| crystal | symmetry | functional | result |
|---|---|---|---|
| double hexagonal close-packed Ce | P63/mmc | r²SCAN | distance between nearest cerium atoms 3.31 Å |
| monoclinic Na2In2GeSe6 | No. 9 | r2SCAN+rVV10 | nearest-neighbour Ge–Se distance 2.34 Å; nearest-neighbour In–Se distance 2.57 Å; nearest-neighbour Na–Se distance 2.85 Å |
| orthorhombic Yb-Pd-Ga compound YbPdGa2 | No. 63 | r²SCAN | distance between nearest gallium atoms 2.60 Å; nearest-neighbour Pd–Ga distance 2.63 Å; nearest-neighbour Yb–Pd distance 2.88 Å |
| monoclinic K3Mn(AsO4)2 | No. 12 | r2SCAN+U | nearest-neighbour As–O distance 1.66 Å; nearest-neighbour Mn–O distance 1.96 Å; nearest-neighbour K–O distance 2.60 Å |
| triclinic C16H18Cs2N4O12V2 | No. 2 | r2SCAN+rVV10 | nearest-neighbour O–H distance 0.98 Å; nearest-neighbour C–H distance 1.08 Å; nearest-neighbour C–O distance 1.29 Å; nearest-neighbour C–N distance 1.30 Å; distance between nearest carbon atoms 1.38 Å; nearest-neighbour V–O distance 1.63 Å |
| orthorhombic Gd2InSbO7 | No. 74 | r²SCAN | nearest-neighbour Sb–O distance 1.97 Å; nearest-neighbour In–O distance 2.13 Å; nearest-neighbour Gd–O distance 2.23 Å |
| rhombohedral BaMg(SeO4)2 | No. 148 | r²SCAN | nearest-neighbour Se–O distance 1.64 Å; nearest-neighbour Mg–O distance 2.09 Å; nearest-neighbour Ba–O distance 2.94 Å |
| tetragonal Na3I2Br | No. 139 | r2SCAN+rVV10 | nearest-neighbour Na–Br distance 2.96 Å; nearest-neighbour Na–I distance 3.11 Å |
| tetragonal Ca-Ga-Sn compound Ca2GaSn2 | No. 127 | r²SCAN | nearest-neighbour Ga–Sn distance 2.92 Å; nearest-neighbour Ca–Sn distance 3.16 Å |
| hexagonal Y-Zr-Bi compound Y3ZrBi5 | No. 193 | r2SCAN+rVV10 | nearest-neighbour Zr–Bi distance 3.02 Å; distance between nearest bismuth atoms 3.19 Å; nearest-neighbour Y–Bi distance 3.22 Å |
| triclinic C12H17Cl2N2O3Re | No. 1 | r2SCAN+rVV10 | nearest-neighbour Re–Cl distance 2.34 Å |
| hexagonal lanthanum palladium phosphide (La2PdP2) | No. 194 | r²SCAN | nearest-neighbour Pd–P distance 2.47 Å; nearest-neighbour La–P distance 3.03 Å |
| tetragonal Mg-Ag-Sn compound MgAgSn2 | No. 123 | r²SCAN | nearest-neighbour Ag–Sn distance 3.14 Å; nearest-neighbour Mg–Sn distance 3.14 Å |
| SrCoNiGe2 | I-4m2 | r²SCAN | nearest-neighbour Co–Ge distance 2.35 Å; nearest-neighbour Ni–Ge distance 2.35 Å; nearest-neighbour Sr–Ge distance 3.27 Å |
| orthorhombic Y-Cu-In compound YCu2In5 | No. 71 | r²SCAN | nearest-neighbour Cu–In distance 2.55 Å; nearest-neighbour Y–Cu distance 3.31 Å |
| trigonal thallium strontium manganese chloride (TlSrMnCl6) | No. 147 | r2SCAN+U+rVV10 | nearest-neighbour Mn–Cl distance 2.39 Å; nearest-neighbour Tl–Cl distance 2.63 Å; nearest-neighbour Sr–Cl distance 2.83 Å |
| tetragonal Zr-Nb-Ru compound ZrNbRu2 | No. 123 | r²SCAN | nearest-neighbour Nb–Ru distance 2.75 Å; nearest-neighbour Zr–Ru distance 2.81 Å |
| tetragonal lanthanum indium antimonide (La2InSb4) | No. 115 | r2SCAN+rVV10 | nearest-neighbour In–Sb distance 2.88 Å; distance between nearest antimony atoms 3.12 Å; nearest-neighbour La–Sb distance 3.33 Å |
| tetragonal Mg-Pd-Zn compound Mg2Pd9Zn | No. 123 | r²SCAN | distance between nearest palladium atoms 2.73 Å; nearest-neighbour Pd–Zn distance 2.73 Å; nearest-neighbour Mg–Pd distance 2.76 Å |
| monoclinic scandium uranium bromide (ScUBr6) | No. 12 | r2SCAN+rVV10 | nearest-neighbour Sc–Br distance 2.65 Å; nearest-neighbour U–Br distance 2.88 Å |
| monoclinic potassium uranium iodide (K2UI8) | No. 12 | r2SCAN+rVV10 | distance between nearest iodine atoms 2.82 Å; nearest-neighbour U–I distance 2.99 Å; nearest-neighbour K–I distance 3.40 Å |
| rhombohedral Yb-Pu-Ru compound YbPuRu2 | No. 166 | r²SCAN | nearest-neighbour Pu–Ru distance 2.40 Å; nearest-neighbour Yb–Ru distance 2.95 Å |
| osarsite (OsAsS) | - | r²SCAN | nearest-neighbour Os–S distance 2.32 Å; nearest-neighbour As–S distance 2.41 Å |
| MgHF3 | P21/m | r2SCAN+rVV10 | nearest-neighbour H–F distance 1.01 Å; nearest-neighbour Mg–F distance 1.99 Å |
| hexagonal strontium silver gold arsenide (Sr2AgAuAs2) | No. 187 | r2SCAN+rVV10 | nearest-neighbour Ag–As distance 2.59 Å; nearest-neighbour Au–As distance 2.59 Å; nearest-neighbour Sr–Au distance 3.33 Å |
| hexagonal rubidium mercury cadmium antimonide (Rb2HgCdSb2) | No. 187 | r2SCAN+rVV10 | nearest-neighbour Cd–Sb distance 2.79 Å; nearest-neighbour Hg–Sb distance 2.79 Å; nearest-neighbour Rb–Hg distance 3.86 Å |
| BaCa3Rh | Pm-3m | r²SCAN | nearest-neighbour Ca–Rh distance 2.85 Å; nearest-neighbour Ba–Ca distance 4.03 Å |
| monoclinic Ag-In-Ga compound Ag3In2Ga5 | No. 15 | r²SCAN | nearest-neighbour Ag–Ga distance 2.61 Å; distance between nearest gallium atoms 2.62 Å; nearest-neighbour In–Ga distance 3.03 Å |
| rhombohedral K2Ba(SO4)2 | No. 166 | r²SCAN | nearest-neighbour S–O distance 1.48 Å; nearest-neighbour Ba–O distance 2.75 Å; nearest-neighbour K–O distance 2.87 Å |
| LaPdGa2Al | I-4m2 | r²SCAN | distance between nearest gallium atoms 2.54 Å; nearest-neighbour Ga–Al distance 2.58 Å; nearest-neighbour Pd–Ga distance 2.58 Å; nearest-neighbour La–Ga distance 3.26 Å |
| K2Li2IrO4 | C2/m | r²SCAN | nearest-neighbour Li–O distance 1.85 Å; nearest-neighbour Ir–O distance 2.05 Å; nearest-neighbour K–O distance 2.68 Å |
| monoclinic Ag6W3O8(TeO3)4 | No. 15 | r²SCAN | nearest-neighbour W–O distance 1.76 Å; nearest-neighbour Te–O distance 1.85 Å; nearest-neighbour Ag–O distance 2.20 Å |